DFT results

Al3Zr in I4/mmm, antisite disorder, D023 structure, long-range order parameter 0.74, where 1 is ordered and 0 random
functional: GGA-PBEsol
typical Zr–Zr nearest-neighbor distance: 3.06 angstrom
typical d_NN(Zr→Al): 2.82 angstrom
typical Al–Al nearest-neighbor distance: 2.79 angstrom